Computed values

1. cubic nickel monoaluminide (No. 221), solute Ir atoms, rich limits from the elemental reference phases or the onset of spontaneous vacancy formation, neglecting secondary compound phases: r2SCAN (remark: this method missed its lab check) equilibrium activation energy Q for diffusion via Ni vacancies in the Ni-rich limit, measured from its lowest-energy site 4.54 eV, activation energy for Ni-vacancy-mediated diffusion at equilibrium under Al-rich conditions, referenced to the most stable site 3.48 eV
2. the reaction Rh(cyclo[CCHCHCHCH])(C2H4)2* → Rh(C2H4)2* + cyclo[CCHCHCHCH]* on Rh(100): optB88-vdW//rev-vdW-DF2 (remark: the same calculation in rev-vdW-DF2 missed its lab check; an adsorbate's ring lies on the surface, and has nearly left its metal; the saddle has no imaginary mode on a rigid slab) activation barrier relative to the adsorbed reactant 0.53 eV
3. Si0.5Ge0.5(100)-(2×1), with one H on each dimer atom, then modified (added O: 6.5 per nm²), recoil ejection of SiO from the surface, kick along the outward normal to the group SiO as a whole with ligands that it shared with its neighbours, which has 2 Si-Si, 1 Si-Ge and 1 O-Si bonds to the surface and whose Si lies 3.56 Å below the highest atom, 1.22 nm² cell at 0 K: PBEsol on r2SCAN geometries (remark: not checked against measurements) energy to remove a neutral SiO fragment to infinity without any relaxation 7.57 eV
4. zincblende aluminum antimonide, interstitial potassium atom, using elemental reference phases for the atomic chemical potentials: r2SCAN+rVV10 with HSE06 band edges (remark: a lower state may be missing; not checked against measurements) formation energy ΔE_f with the Fermi level at the center of the bandgap 1.34 eV, preferred defect charge q with the electron chemical potential at mid-gap 1 e
5. transition state of the gas-phase protolysis Cu(acac)2 + HN(CH3)2 → Cu(N(CH3)2)(acac) + Hacac, doublet path; Hacac: acetylacetone (enol), acac: acetylacetonate: ωB97X-D3(BJ) r(Cu–O) for the bond being broken 2.36 angstrom, MBO of the breaking Cu–O bond 0.11, r(H–N) for the bond being broken 2.14 angstrom, MBO of the breaking H–N bond 0.05, incipient Cu–N bond distance 1.84 angstrom, Mayer's bond order for the nascent copper-nitrogen bond 0.90
6. amorphous 1:3:2 indium-gallium-zinc oxide, Ga atom (bonded to 5 O; 3.73 Å from the defect) at an O vacancy (charge 0; the missing O was bonded to 1 In and 2 Ga; nearest metals Ga at 1.6 Å, Ga at 1.8 Å, In at 2.5 Å, Ga at 3.0 Å and Zn at 3.2 Å): LAK on r2SCAN geometries (remark: such values missed their lab check; a learned potential made the glass) ⁷¹Ga C_Q 6.3 MHz
7. β-silicon nitride (No. 176), technetium incorporated on the silicon sublattice, charge +2, spin 1/2, about Cs symmetry, nucleus: Si with 4 N at 1.71 to 1.79 Å, 3.16 Å from the atom with the most spin: PBEsol on HSE06 geometries Voronoi spin population of the atom 0.006 electrons
8. θ-aluminium oxide, defect pair of hafnium incorporated on the aluminum sublattice and an oxygen vacancy, charge 0, spin 1/2, on the Al site with 6 O at a mean 1.93 Å and the O site with 3 Al at a mean 1.79 Å, about Cs symmetry, nucleus: Al with 3 O at 1.78 to 1.83 Å, 2.86 Å from the atom with the most spin, mean of 2 alike: DD-PBE0 on HSE06 geometries (remark: the isotropic part lacks core polarization) ²⁷Al isotropic hyperfine coupling constant 200 MHz, b(²⁷Al) = (A_∥ − A_iso)/2 15.2 MHz
9. elementary step HCOOH* → CHOH* + O* on EtCp-covered Ru(10-15) (1.8 EtCp nm⁻²), simulation cell of 1.69 nm² in the surface plane: harmonic transition-state theory on optB88-vdW//rev-vdW-DF2 (remark: the same calculation in rev-vdW-DF2 missed its lab check on clean surfaces' barriers; any barrier to entering the layer is left out) base-10 logarithm of the reaction probability per incident gas molecule at 300 °C, if not blocked by the layer -0.1
10. zinc- and hafnium-codoped wurtzite AlN, with 8.33% and 8.33% of cation sites occupied, respectively, biaxially strained (+2%) (0001) film, single Al40Zn4Hf4N48 SQS, coherent polarization reversal through the layered hexagonal phase: r2SCAN (remark: the same calculation in r2SCAN+rVV10 missed its lab check; real films switch at far lower fields) intrinsic switching field from the maximum slope of the energy path, forward 23.5 MV/cm, backward intrinsic coercive field (maximum-slope estimate from the switching path) 23.7 MV/cm
11. TiO2 (anatase, 16 f.u. cell, 1 S in place of O), stress-free, space group Pm, the ideal anatase cell's axes a ≤ b: LDA (remark: the same calculation in PBEsol on the r2SCAN+rVV10 structure missed its lab check; functionals give different space groups) clamped-ion permittivity ε_∞,a 6.97, bb component of the electronic dielectric tensor 7.38, high-frequency relative permittivity parallel to the c axis 6.55
12. otherwise clean InN(11-20) surface, reaction H* + H* → H2(g) (recombinative desorption) at two bonded surface atoms (In-H and N-H), 1.40 nm² slab cell: HSE06-D3(BJ)//r2SCAN+rVV10 (remark: not checked against measurements) reaction energy including product desorption 1.52 eV, reaction energy to the adsorbed products, before desorption 1.37 eV, energy cost of desorbing the gaseous product from the surface 0.15 eV